According to HSE06, TiV₃C₂AsP in Cm (remark: doubtful: it includes the strain energy of another functional's geometry) has an energy of mixing from TiV3C2P2 and TiV3C2As2 in the P3m1 structure of 7.385 meV/atom.